Within CCSD(T)//PBE0-D3(BJ), the gas-phase reaction V(O)Et3 → V(O)Et2 + Et is found to have a BDE at 298 K of 204.5 kJ/mol.
an unsupported (101) nanosheet comprising 8 cationic layers of orthorhombic Pca21-ZrO₂ (1 HCl added per 37 Å² cell on each of the two surfaces, polar c axis, (+) and (−) faces those of the as-cut slab) was studied in one-shot HSE06 on r2SCAN+rVV10 orbitals and geometries (remark: not checked against measurements), where its ΔE_bulk of the parent phase relative to the m-phase (P21/c) equals 62.4 meV per cation.
Within PBE0-D3(BJ)/SMD//B3LYP-D4 with 12 explicit outer waters, the aqueous equilibrium [Pt(OH)6]²⁻ + Cl⁻ + H⁺ ⇌ [PtCl(OH)5]²⁻ + H2O (remark: not checked against measurements, and ωB97M-V/SMD's mean absolute error on binding constants is 1.8 log units) is found to have a log10 equilibrium constant (25 °C) of 5.5.
Y(Zn) in zinc oxide (charge state +1, free-carrier scattering neglected, defect concentration 1 × 10²⁰ cm⁻³, directionally averaged) was studied in r2SCAN + T-matrix and Boltzmann transport (remark: this method missed its lab check on dopants that give free carriers; the defect's scattering is probably a little low), where its LTC at 300 K with the defect modelled solely by changes in interatomic force constants equals 32.3 W/(m K).
interstitial O in amorphous In-Zn-O with an In/Zn atomic ratio of 1/3 (at a site where it rests at charge 0 as a peroxide ion, with O bonded to Zn at 2.08 Å, In at 2.27 Å, and O bonded to Zn at 2.02 Å, Zn at 2.02 Å, Zn at 2.05 Å, Fermi level at the conduction band minimum, against ½O2) was studied in HISS (remark: a learned potential made the glass; not checked against measurements, and a related check on crystals missed; one site in one model; includes a lasting rearrangement of the glass), where its energy required to form the defect in charge state -2 equals -1.03 eV.
Within r2SCAN+rVV10//rev-vdW-DF2, the elementary step MoO(OH)Cl₂* → MoOCl₂* + OH* over the Si termination of hexagonal MoSi₂(10-11) (remark: the same calculation in rev-vdW-DF2 missed its lab check) is found to have an activation energy from the adsorbed reactant of 0.55 eV.
Within r2SCAN meta-GGA, Hᵢ in beta-silicon carbide (energetically preferred configuration in each charge state) (remark: not checked against measurements) is found to have an algebraically smallest eigenvalue of Pij, the elastic dipole tensor, in the +1 charge state with EF at the valence-band edge (positive if the crystal expands) of -0.9 eV, an intermediate principal double-force moment of the defect (elastic dipole, positive = expansive), charge +1, Fermi level at the top of the valence band of 4.3 eV and a largest principal value of the elastic dipole tensor in charge state +1 with the Fermi level at the VBM (positive for lattice expansion) of 5.6 eV.
Within harmonic transition-state theory on r2SCAN+rVV10//rev-vdW-DF2, the reaction Ti(CH3)(Cp)* → Ti(Cp)* + CH3* on Si-terminated C49-TiSi2(021) (axes a < c < b) (remark: the same calculation in rev-vdW-DF2 missed its lab check on barriers) is found to have a log10(k1/s⁻¹), forward step, T = 200 °C of 9.4, a log10(k1/s⁻¹), forward step, T = 300 °C of 10.0, a log10(k1/s⁻¹), forward step, T = 400 °C of 10.4 and a log10 of the reverse rate coefficient in s⁻¹ per surface site at 300 °C, for unit coverages of the reacting species of -1.8.
Within PBEsol (partly with r2SCAN force constants) + Boltzmann transport (3- and 4-phonon and isotope scattering), bixbyite indium oxide (T = 300 K, BTE-RTA) is found to have a phonon mean-free-path threshold below which 10% of heat conduction occurs of 7.9 nm, a phonon mean-free-path threshold below which 50% of heat conduction occurs of 130 nm and a phonon mean-free-path threshold below which 90% of heat conduction occurs of 600 nm.
Within r2SCAN meta-GGA, a nearest-neighbor Hᵢ–Oᵢ pair in zinc-blende Si₀.₅Ge₀.₅ (an ordered alloy, charge +1, C1 symmetry, local vibrational mode: the highest of 5 found about its light atoms, mainly a stretch of O-H) (remark: further local modes may be missing) is found to have a fractional contribution of the defect's hydrogen atom to the kinetic energy of the mode of 0.94, a fractional contribution of the defect's oxygen atom to the kinetic energy of the mode of 0.06 and a tilt of the defect H atom's oscillation direction away from ⟨110⟩ of 5 deg.
Within r2SCAN+rVV10, one Bi atom on free-standing graphene with a divacancy whose 4 rim atoms each carry one H (remark: not checked against measurements) is found to have an out-of-plane migration barrier through the layer from the landing site of 3.80 eV.
the aqueous-phase ligand exchange [Ni(H₂O)₆]²⁺ + H₂PO₄⁻ → [Ni(H₂PO₄)(H₂O)₅]⁺ + H₂O (ligand, in any protonation state: phosphate) was studied in PBE0-D3(BJ)/SMD//B3LYP-D4 with no outer waters (remark: the same calculation in ωB97M-V/SMD missed its lab check; the method's mean absolute error on like measurements is 8.8 log units), where its log stability constant (log₁₀ K) at 25 °C equals 6.5.